PdPtZn2 (space group P4/mmm) by DFT (r2SCAN) -> electrical resistivity due to phonon scattering at room temperature in the direction of highest conductivity, calculated with r²SCAN 2.64 μΩ cm, resistivity anisotropy ρ_max/ρ_min (r2SCAN) 1.64, phonon-limited resistivity at 77 K from the Ziman formula (r2SCAN) 0.67 μΩ cm, r2SCAN phonon-limited TCR at room temperature 0.351 % per K, Drude relaxation time at room temperature (r2SCAN) 25.6 fs, ħω_p (r²SCAN) 7.31 eV
Li2PdAu (space group P4/mmm) by DFT (r2SCAN) -> electrical resistivity due to phonon scattering at room temperature in the direction of highest conductivity, calculated with r²SCAN 3.47 μΩ cm, resistivity anisotropy ρ_max/ρ_min (r2SCAN) 1.85, phonon-limited resistivity at 77 K from the Ziman formula (r2SCAN) 0.68 μΩ cm, r2SCAN phonon-limited TCR at room temperature 0.377 % per K, Drude relaxation time at room temperature (r2SCAN) 24.0 fs, ħω_p (r²SCAN) 7.05 eV
Sc2HgH2 (space group I4/mmm) by DFT (r2SCAN) -> electrical resistivity due to phonon scattering at room temperature in the direction of highest conductivity, calculated with r²SCAN 26.03 μΩ cm
perovskite H3LiNi by DFT (r2SCAN) -> electrical resistivity due to phonon scattering at room temperature in the direction of highest conductivity, calculated with r²SCAN 3.60 μΩ cm, resistivity anisotropy ρ_max/ρ_min (r2SCAN) 1, phonon-limited electrical resistivity at 77 K from the Ziman formula 0.12 μΩ cm, r2SCAN phonon-limited TCR at room temperature 0.67 % per K, Drude relaxation time at room temperature (r2SCAN) 34.6 fs, ħω_p (r²SCAN) 6.27 eV
ReTa3Tc2 (space group P-3m1) by DFT (r2SCAN) -> electrical resistivity due to phonon scattering at room temperature in the direction of highest conductivity, calculated with r²SCAN 3.85 μΩ cm, resistivity anisotropy ρ_max/ρ_min (r2SCAN) 1.01, phonon-limited resistivity at 77 K from the Ziman formula (r2SCAN) 0.48 μΩ cm, r2SCAN phonon-limited TCR at room temperature 0.37 % per K, Drude relaxation time at room temperature (r2SCAN) 47.3 fs, ħω_p (r²SCAN) 5.17 eV
fluorite-type PtAl2 (space group Fm-3m) by DFT (r2SCAN) -> electrical resistivity due to phonon scattering at room temperature in the direction of highest conductivity, calculated with r²SCAN 6.92 μΩ cm, resistivity anisotropy ρ_max/ρ_min (r2SCAN) 1, phonon-limited resistivity at 77 K from the Ziman formula (r2SCAN) 1.00 μΩ cm, r2SCAN phonon-limited TCR at room temperature 0.38 % per K, Drude scattering time τ at room temperature 10.6 fs, ħω_p (r²SCAN) 8.17 eV
CaGe2Ir2 (space group I4/mmm) by DFT (r2SCAN) -> electrical resistivity due to phonon scattering at room temperature in the direction of highest conductivity, calculated with r²SCAN 10.76 μΩ cm, resistivity anisotropy ρ_max/ρ_min (r2SCAN) 1.84, phonon-limited resistivity at 77 K from the Ziman formula (r2SCAN) 2.59 μΩ cm, r2SCAN phonon-limited TCR at room temperature 0.359 % per K, Drude relaxation time at room temperature (r2SCAN) 16.8 fs, ħω_p (r²SCAN) 4.34 eV
CaIn3 (space group Pm-3m) by DFT (r2SCAN) -> electrical resistivity due to phonon scattering at room temperature in the direction of highest conductivity, calculated with r²SCAN 11.66 μΩ cm, resistivity anisotropy ρ_max/ρ_min (r2SCAN) 1, phonon-limited resistivity at 77 K from the Ziman formula (r2SCAN) 2.50 μΩ cm, r2SCAN phonon-limited TCR at room temperature 0.34 % per K, Drude relaxation time at room temperature (r2SCAN) 7.8 fs, ħω_p (r²SCAN) 7.35 eV
C16 Zr2Ni (space group I4/mcm) by DFT (r2SCAN) -> electrical resistivity due to phonon scattering at room temperature in the direction of highest conductivity, calculated with r²SCAN 77.96 μΩ cm, resistivity anisotropy ρ_max/ρ_min (r2SCAN) 1.51, phonon-limited resistivity at 77 K from the Ziman formula (r2SCAN) 16.04 μΩ cm, r2SCAN phonon-limited TCR at room temperature 0.352 % per K, Drude relaxation time at room temperature (r2SCAN) 5.9 fs, ħω_p (r²SCAN) 3.07 eV
AsSiTa (space group P4/nmm) by DFT (r2SCAN) -> electrical resistivity due to phonon scattering at room temperature in the direction of highest conductivity, calculated with r²SCAN 42.26 μΩ cm, resistivity anisotropy ρ_max/ρ_min (r2SCAN) 1.02, phonon-limited resistivity at 77 K from the Ziman formula (r2SCAN) 5.90 μΩ cm, r2SCAN phonon-limited TCR at room temperature 0.38 % per K, Drude relaxation time at room temperature (r2SCAN) 15.1 fs, ħω_p (r²SCAN) 2.76 eV
Pd5PrZn2 (space group I4/mmm) by DFT (r2SCAN) -> electrical resistivity due to phonon scattering at room temperature in the direction of highest conductivity, calculated with r²SCAN 16.37 μΩ cm, resistivity anisotropy ρ_max/ρ_min (r2SCAN) 1.1, phonon-limited resistivity at 77 K from the Ziman formula (r2SCAN) 3.30 μΩ cm, r2SCAN phonon-limited TCR at room temperature 0.35 % per K, Drude relaxation time at room temperature (r2SCAN) 21.1 fs, ħω_p (r²SCAN) 3.65 eV
Al3MgRh4 (space group Im-3m) by DFT (r2SCAN) -> electrical resistivity due to phonon scattering at room temperature in the direction of highest conductivity, calculated with r²SCAN 2.72 μΩ cm, resistivity anisotropy ρ_max/ρ_min (r2SCAN) 1, phonon-limited resistivity at 77 K from the Ziman formula (r2SCAN) 0.29 μΩ cm, r2SCAN phonon-limited TCR at room temperature 0.398 % per K, Drude relaxation time at room temperature (r2SCAN) 71.4 fs, ħω_p (r²SCAN) 5.02 eV
ScGa2 (space group Imma) by DFT (r2SCAN) -> electrical resistivity due to phonon scattering at room temperature in the direction of highest conductivity, calculated with r²SCAN 21.05 μΩ cm, resistivity anisotropy ρ_max/ρ_min (r2SCAN) 1.45, phonon-limited resistivity at 77 K from the Ziman formula (r2SCAN) 3.89 μΩ cm, r2SCAN phonon-limited TCR at room temperature 0.365 % per K, Drude relaxation time at room temperature (r2SCAN) 9.8 fs, ħω_p (r²SCAN) 4.36 eV
Li2PtH2 (space group I4/mmm) by DFT (r2SCAN) -> electrical resistivity due to phonon scattering at room temperature in the direction of highest conductivity, calculated with r²SCAN 6.18 μΩ cm, resistivity anisotropy ρ_max/ρ_min (r2SCAN) 27.39, phonon-limited resistivity at 77 K from the Ziman formula (r2SCAN) 1.78 μΩ cm, r2SCAN phonon-limited TCR at room temperature 0.402 % per K, Drude scattering time τ at room temperature 28.8 fs, ħω_p (r²SCAN) 4.32 eV
AlIr2Zn (space group Fm-3m) by DFT (r2SCAN) -> electrical resistivity due to phonon scattering at room temperature in the direction of highest conductivity, calculated with r²SCAN 2.67 μΩ cm, resistivity anisotropy ρ_max/ρ_min (r2SCAN) 1, phonon-limited resistivity at 77 K from the Ziman formula (r2SCAN) 0.43 μΩ cm, r2SCAN phonon-limited TCR at room temperature 0.36 % per K, Drude relaxation time at room temperature (r2SCAN) 36.8 fs, ħω_p (r²SCAN) 7.06 eV
CsY2S3 (space group P-3m1) by DFT (r2SCAN) -> electrical resistivity due to phonon scattering at room temperature in the direction of highest conductivity, calculated with r²SCAN 48.15 μΩ cm, resistivity anisotropy ρ_max/ρ_min (r2SCAN) 25.98, phonon-limited resistivity at 77 K from the Ziman formula (r2SCAN) 11.48 μΩ cm, r2SCAN phonon-limited TCR at room temperature 0.362 % per K, Drude scattering time τ at room temperature 7.8 fs, ħω_p (r²SCAN) 2.97 eV
C15 NaPt2 by DFT (r2SCAN) -> electrical resistivity due to phonon scattering at room temperature in the direction of highest conductivity, calculated with r²SCAN 11.13 μΩ cm, resistivity anisotropy ρ_max/ρ_min (r2SCAN) 1, phonon-limited resistivity at 77 K from the Ziman formula (r2SCAN) 2.15 μΩ cm, r2SCAN phonon-limited TCR at room temperature 0.35 % per K, Drude relaxation time at room temperature (r2SCAN) 14.3 fs, ħω_p (r²SCAN) 5.55 eV
H6TcY2 (space group Fm-3m) by DFT (r2SCAN) -> electrical resistivity due to phonon scattering at room temperature in the direction of highest conductivity, calculated with r²SCAN 141.83 μΩ cm, resistivity anisotropy ρ_max/ρ_min (r2SCAN) 1, phonon-limited resistivity at 77 K from the Ziman formula (r2SCAN) 24.02 μΩ cm, r2SCAN phonon-limited TCR at room temperature 0.368 % per K, Drude relaxation time at room temperature (r2SCAN) 3.9 fs, ħω_p (r²SCAN) 2.96 eV
RbIn4 (space group I4/mmm) by DFT (r2SCAN) -> electrical resistivity due to phonon scattering at room temperature in the direction of highest conductivity, calculated with r²SCAN 17.42 μΩ cm, resistivity anisotropy ρ_max/ρ_min (r2SCAN) 3.54, phonon-limited resistivity at 77 K from the Ziman formula (r2SCAN) 5.07 μΩ cm, r2SCAN phonon-limited TCR at room temperature 0.341 % per K, Drude scattering time τ at room temperature 10.2 fs, ħω_p (r²SCAN) 4.58 eV
Au2Lu (space group I4/mmm) by DFT (r2SCAN) -> electrical resistivity due to phonon scattering at room temperature in the direction of highest conductivity, calculated with r²SCAN 7.20 μΩ cm, resistivity anisotropy ρ_max/ρ_min (r2SCAN) 1.25, phonon-limited resistivity at 77 K from the Ziman formula (r2SCAN) 1.76 μΩ cm, r2SCAN phonon-limited TCR at room temperature 0.34 % per K, Drude scattering time τ at room temperature 21.5 fs, ħω_p (r²SCAN) 5.24 eV
H4RhSr2 (space group I4/mmm) by DFT (r2SCAN) -> electrical resistivity due to phonon scattering at room temperature in the direction of highest conductivity, calculated with r²SCAN 16.74 μΩ cm, resistivity anisotropy ρ_max/ρ_min (r2SCAN) 2.74, phonon-limited resistivity at 77 K from the Ziman formula (r2SCAN) 3.03 μΩ cm, r2SCAN phonon-limited TCR at room temperature 0.451 % per K, Drude relaxation time at room temperature (r2SCAN) 22.3 fs, ħω_p (r²SCAN) 3.21 eV
CuSc2Tc (space group Fm-3m) by DFT (r2SCAN) -> electrical resistivity due to phonon scattering at room temperature in the direction of highest conductivity, calculated with r²SCAN 11.45 μΩ cm, resistivity anisotropy ρ_max/ρ_min (r2SCAN) 1, phonon-limited resistivity at 77 K from the Ziman formula (r2SCAN) 1.56 μΩ cm, r2SCAN phonon-limited TCR at room temperature 0.371 % per K, Drude relaxation time at room temperature (r2SCAN) 21.9 fs, ħω_p (r²SCAN) 4.42 eV
B2CaCo2 (space group I4/mmm) by DFT (r2SCAN) -> electrical resistivity due to phonon scattering at room temperature in the direction of highest conductivity, calculated with r²SCAN 19.48 μΩ cm, resistivity anisotropy ρ_max/ρ_min (r2SCAN) 2.05, phonon-limited resistivity at 77 K from the Ziman formula (r2SCAN) 1.97 μΩ cm, r2SCAN phonon-limited TCR at room temperature 0.453 % per K, Drude relaxation time at room temperature (r2SCAN) 52.5 fs, ħω_p (r²SCAN) 1.99 eV
perovskite CaH3Pd (space group Pm-3m) by DFT (r2SCAN) -> electrical resistivity due to phonon scattering at room temperature in the direction of highest conductivity, calculated with r²SCAN 4.28 μΩ cm, resistivity anisotropy ρ_max/ρ_min (r2SCAN) 1, phonon-limited electrical resistivity at 77 K from the Ziman formula 0.17 μΩ cm, r2SCAN phonon-limited TCR at room temperature 0.78 % per K, Drude relaxation time at room temperature (r2SCAN) 34.4 fs, ħω_p (r²SCAN) 5.76 eV
Be7LiOs2Si2 (space group P3m1) by DFT (r2SCAN) -> electrical resistivity due to phonon scattering at room temperature in the direction of highest conductivity, calculated with r²SCAN 47.17 μΩ cm, resistivity anisotropy ρ_max/ρ_min (r2SCAN) 1, phonon-limited resistivity at 77 K from the Ziman formula (r2SCAN) 3.81 μΩ cm, r2SCAN phonon-limited TCR at room temperature 0.481 % per K, Drude relaxation time at room temperature (r2SCAN) 10.2 fs, ħω_p (r²SCAN) 3.19 eV